Computed values

- N$_2$O on amorphous Al$_2$O$_3$ bearing 7.2 nm⁻² F, adsorbed without dissociation, 0.90/nm²: r²SCAN+rVV10 (remark: one small patch, and a learned potential made the glass; the surface is metastable, as it has a lower form) shortest bond from adsorbate O to surface Al 2.11 Å, largest adsorption-induced change in N-O bond length 0.025 Å, largest Δr(N–N) upon adsorption -0.011 Å